At the r2SCAN level, monoclinic SrPd₂Bi₂ [P2₁/m] (DFT-r2SCAN optimised structure, b0 < a0 < c0) (remark: without dispersion, so weakly bound layers or chains may lie too far apart) shows a ⟨vF⟩ of 6.23 ×10⁵ m/s.

According to r2SCAN, Chevrel-phase TlMo₆Se₈ (cell and coordinates from the r²SCAN meta-GGA) has a ⟨vF⟩ of 1.64 ×10⁵ m/s.

According to r2SCAN+SOC, B2 IrAl (cell and coordinates from the r²SCAN meta-GGA) has a ⟨vF⟩ of 8.18 ×10⁵ m/s.

According to LAK, CaIn [I4/mmm] (r2SCAN structure) has a ⟨vF⟩ of 7.15 ×10⁵ m/s.